DFT results

r2SCAN run on NaSc₂S₃ [C2/m, No. 12], spin-orbit: if heavy finished: logarithmic moment ω_log of the Eliashberg spectral function at the r2SCAN level, after any spin-orbit correction = 22.8 meV, r2SCAN λ⟨ω²⟩ with spin-orbit correction where applied = 221 meV²
Eliashberg theory (on r²SCAN's linear response, with PBEsol's spin-orbit correction) run on Hf₂TaB₆ [P6/mmm, No. 191] finished: logarithmic moment ω_log of the Eliashberg spectral function at the r2SCAN level, after any spin-orbit correction = 32.0 meV